r2SCAN on r2SCAN+rVV10 geometries run on bare Mo(110) slab, S atom (bonded to 4 Mo of the surface) of reacted SF4 (split into S (on Mo) and 4 × F (on Mo)), coverage 0.89 per nm² (remark: other products may be lower) finished: ground-state Bader charge of S = -0.85 e, Bader charge of S with the core hole (hole charge included) = -0.64 e, Bader electrons gained by the adsorbate upon core-hole creation (overestimates the charge transfer) = 0.81
RPBE//rev-vdW-DF2 run on elementary reaction ZrI₄(ads) + AlH₃(ads) → AlH₃I(ads) + ZrI₃(ads) on the Al-terminated (110) surface of ZrAl₃ (D0_23) (remark: this method puts whole depositions too far uphill) finished: ΔE_rxn (species adsorbed separately) = 0.25 eV
rev-vdW-DF2//r2SCAN+rVV10 run on amorphous SiO₂ surface with 4.1 fluorine atoms per square nanometer, etch step (*O)SiF3 + *Si-F → *O-*Si + SiF4(g), where the two that stay were already bonded before the step (SiF4 leaving, with a neighbour's F; once the site has reacted with 1 HF), at the Si that starts bonded to F at 1.56, F at 1.57, F at 1.57 and O at 1.61 Å, whose 1.61 Å bond breaks, 1.45 nm² cell (remark: r2SCAN+rVV10 missed its lab check on desorption; one patch of a glass that a learned potential made; one site of one small amorphous model; the surface is metastable, as it has a lower form) finished: energy of reaction to form the isolated products = 2.99 eV
r²SCAN run on Ti replacing Si at the coincidence-lattice interface between Si-terminated CoSi₂(111) and N-terminated TaN(0001) in the WC structure, one solute atom per 0.86 nm², matched at 7:12 surface cells, rotated by 10.9°, TaN strained by -2.2% and -2.2% (remark: not checked against measurements; an idealized interface, with no sites tried inside the TaN; a lower structure may exist; the clean interface may be only metastable; the conductor would break within itself first; the fracture surfaces are metastable) finished: free-surface segregation energy E_seg^FS (solute on the TaN fracture surface, referenced to a substitutional site in bulk CoSi₂, negative if bound) = -2.88 eV